{"compound": "W2ReMo2S6Se4", "space_group": "Cm", "method": "r²SCAN+D3(BJ)", "volume [Å³ per atom]": 19}